DFT results

H/Cu(110) with 2.8 H atoms nm⁻² adsorbed on the originally clean surface, removal of one surface atom as Cu(g), 0.72 nm² cell / r²SCAN+rVV10 (remark: not checked against measurements; an upper bound) / removal energy (at the easiest site found, with any ligands taken from the surface): 4.52 eV
hexagonal GaN, Ta_{Ga} center, in its lowest form at each charge / DFT-r2SCAN (remark: not checked against measurements) / relaxation volume (charge +2, Fermi level at the valence band top): 7.1 Å³ / relaxation volume (charge +2, Fermi level at the conduction band bottom): 18.5 Å³ / slope of the formation energy with tensile biaxial strain in the (001) plane (charge +2, Fermi level at the valence band top): -220 meV/% / slope of the formation energy with tensile strain under uniaxial stress along [100] (charge +2, Fermi level at the valence band top): -74 meV/%
sapphire (Al2O3), N_{O}–N_{O} pair, charge +2, spin 1, about C1 symmetry, nucleus: Al with 4 O at 1.74 to 2.08 Å and 2 N at 1.94 to 2.08 Å, 1.94 Å from the atom with the most spin / PBEsol on HSE06 geometries (remark: the isotropic part lacks core polarization) / isotropic ²⁷Al hyperfine coupling a: 3.32 MHz / axial ²⁷Al hyperfine coupling b (A∥ = a + 2b): 2.71 MHz
the gas-phase dissociation MoO2Cl2(AsH3) → MoO2Cl2 + AsH3 / PBE0-D3(BJ)//ωB97X-D3(BJ) (remark: not checked against measurements) / bond dissociation energy at 0 K: 0.10 eV
a-In–Ga–Zn–O with cation ratio In:Ga:Zn = 1:2:1, O atom (bonded to 1 In, 2 Ga and 1 Zn; 3.96 Å from the defect) at an O vacancy holding one H (charge +1; as H on metal; the missing O was bonded to 1 In and 2 Ga; nearest metals Ga at 1.9 Å, In at 2.0 Å, Ga at 2.9 Å, In at 3.1 Å and Zn at 3.3 Å) / HSE06 on r²SCAN geometries (remark: such values missed their lab check; a learned potential made the glass; includes a lasting rearrangement of the glass) / quadrupole coupling C_Q of ¹⁷O: 4.54 MHz
α-cristobalite SiO2(101) with 4.9 single silanols per nm², band of the Si-O stretch of OH bonded to Si (mixed with the motion of the slab's own bonds; the higher in wavenumber of 2 such; one mode per cell) at the reacting site after the step O-H* + SiMe2(NMe2)2 → O-SiMe(NMe2)2* + CH4, 1.6 nm² cell / r²SCAN+rVV10 (remark: such values missed their lab check in r2SCAN+rVV10; the product may have lower forms) / harmonic wavenumber: 960 cm-1 / harmonic wavenumber with D in place of H: 955 cm-1
reaction 5 [AlH(CH3)2]2(g) + TiI4(g) → TiAl2(s) + 4 Al(CH3)3(g) + 4 Al(CH3)2I(g) + 5 H2(g) / ωB97M(2) with measured sublimation enthalpies and rev-vdW-DF2's formation energy of the solid (remark: the same calculation in ωB97M-V missed its lab check) / reaction enthalpy at 298 K: 1.58 eV
low-density a-InGaZnO4 (ρ = 5.53 g/cm³), Zn atom (bonded to 4 O; 3.76 Å from the defect) at interstitial H (charge +1; as a hydroxyl; nearest metals Ga at 2.4 Å, In at 2.7 Å, Ga at 2.8 Å, Zn at 2.9 Å and In at 3.5 Å) / DFT-r2SCAN (remark: not checked against measurements; a learned potential made the glass; without the cell's charged background, about 0.2 eV higher per unit of positive charge; with the core hole its sign may differ) / initial-state Zn 1s binding-energy shift (relative to its element's mean in the defect-free film): 0.06 eV / initial-state Zn 1s binding-energy shift (relative to the same atom without the defect): -0.01 eV
a-In–Ga–Zn–O with cation ratio In:Ga:Zn = 3:1:2, In atom (neighbours O at 2.06, 2.10, 2.13 and 2.19 Å; nearest metal Ga at 2.78 Å; 1.98 Å from the defect) at an O vacancy (charge +1; the missing O was bonded to 1 In, 1 Ga and 2 Zn; nearest metals Ga at 1.8 Å, In at 2.0 Å, Zn at 2.6 Å, Zn at 2.8 Å and Zn at 2.9 Å) / HSE06 on r²SCAN geometries (remark: a learned potential made the glass; the structure isn't a minimum in HSE06; this form is never the stable one in HSE06) / net s spin on the atom (in its PAW sphere): 0.034 electrons / net p spin on the atom (in its PAW sphere): 0.045 electrons / net d spin on the atom (in its PAW sphere): 0.023 electrons
single Ir adatom on free-standing pristine graphene under 4% biaxial tensile strain / rev-vdW-DF2 on r²SCAN+rVV10 geometries (remark: not checked against measurements) / barrier to pass through the sheet from where it lands: 4.97 eV
clean Mo(110) surface, trimethylamine adsorbed, 1.12 nm² cell / transition-state theory on optB88-vdW//r²SCAN+rVV10 (remark: not checked against measurements) / Arrhenius activation energy of molecular desorption (250 °C): 1.13 eV / log10 of the rate constant of molecular desorption in s⁻¹ (150 °C): 3.2 / log10 of the rate constant of molecular desorption in s⁻¹ (250 °C): 5.8 / log10 of the rate constant of molecular desorption in s⁻¹ (350 °C): 7.6 / log10 of the rate constant of molecular desorption in s⁻¹ (450 °C): 8.8
one Mg-for-Si substitution 2.7 Å deep in IrSi(011) with Si termination, axes b < a < c / BEEF-vdW on rescaled rev-vdW-DF2 geometries (remark: the same calculation in rev-vdW-DF2 missed its lab check on pure metals) / substitution energy (Mg taken from solid Mg, Si returned to solid Si): 1.17 eV